Hf3Os2Pb2 in I4/mmm, No. 139 by r2SCAN meta-GGA -> magnetic moment 0.00 μB per atom
ZnSn3O7 in Cc by r2SCAN meta-GGA -> magnetic moment 0.00 μB per atom
SrScAlO4 in Pnma, No. 62 by HSE06 hybrid DFT -> magnetic moment 0.00 μB per atom
GdBi17Sb6Se36 in Pm, No. 6 by r²SCAN+rVV10 (remark: the magnetic order is undecided) -> magnetic moment 0.12 μB per atom
Y6Pd16Al7 in Fm-3m by r2SCAN meta-GGA -> magnetic moment 0.00 μB per atom
Rb4V2O7 in C2/m, No. 12 by r2SCAN meta-GGA -> magnetic moment 0.00 μB per atom
VCr4 in I4/m, No. 87 by r2SCAN meta-GGA -> magnetic moment 0.00 μB per atom
ordered Ga0.5Al0.5N in Pna21, No. 33 by r2SCAN meta-GGA -> magnetic moment 0.00 μB per atom
WTc3 in P63/mmc, No. 194 by r2SCAN meta-GGA -> magnetic moment 0.00 μB per atom
Sc2GeN in P63/mmc, No. 194 by r2SCAN meta-GGA -> magnetic moment 0.00 μB per atom
Ti7B4C5 in R-3m, No. 166 by r2SCAN meta-GGA -> magnetic moment 0.00 μB per atom
Hf3Mo5Si4 in Pm by r2SCAN meta-GGA -> magnetic moment 0.00 μB per atom
ordered Ba0.75Sr0.25O2 in C2/m, No. 12 by r²SCAN+rVV10 -> magnetic moment 0.00 μB per atom
HfTi3PtB7 in P-3m1 by r2SCAN meta-GGA -> magnetic moment 0.00 μB per atom
W4O11Te2 in I4/mmm by r2SCAN meta-GGA -> magnetic moment 0.00 μB per atom
BaSrCuSF3 in P4/nmm by r2SCAN meta-GGA -> magnetic moment 0.00 μB per atom
Be31InTe32 in P-43m by r2SCAN meta-GGA -> magnetic moment 0.00 μB per atom
Hf5Ta2SnC6Sb in R3m, No. 160 by r2SCAN meta-GGA -> magnetic moment 0.00 μB per atom
Ca2NiCoN2 in P42/mnm, No. 136 by r2SCAN meta-GGA -> magnetic moment 0.17 μB per atom
La2TeO6 in P321 by r2SCAN meta-GGA -> magnetic moment 0.00 μB per atom
Pt2Si3 in P63/mmc, No. 194 by r2SCAN meta-GGA -> magnetic moment 0.00 μB per atom
TmAu3 in I4/mmm by DFT-LDA (remark: 4f moments left out) -> magnetic moment 0.00 μB per atom
YPt3Be2 in P6/mmm by r2SCAN meta-GGA -> magnetic moment 0.00 μB per atom
CoNi2Se in P4/nmm, No. 129 by r2SCAN meta-GGA (remark: the magnetic order is undecided) -> magnetic moment 0.78 μB per atom
Sc2GeO5 in Cmcm, No. 63 by r2SCAN meta-GGA -> magnetic moment 0.00 μB per atom
LaBO3 in Pnma by r2SCAN meta-GGA -> magnetic moment 0.00 μB per atom
TlCu4S3 in P4/mmm, No. 123 by r2SCAN meta-GGA -> magnetic moment 0.00 μB per atom
ScTiN in P-3m1, No. 164 by r2SCAN meta-GGA -> magnetic moment 0.00 μB per atom
RbNa2Li9Si12O30 in C2/m by r²SCAN+rVV10 -> magnetic moment 0.00 μB per atom
LuIn3 in Pm-3m, No. 221 by MS2 -> magnetic moment 0.00 μB per atom
CsSc16N16 in I-42m by r2SCAN meta-GGA -> magnetic moment 0.00 μB per atom
laitakarite (Bi4Se2S) by r²SCAN+rVV10 -> magnetic moment 0.00 μB per atom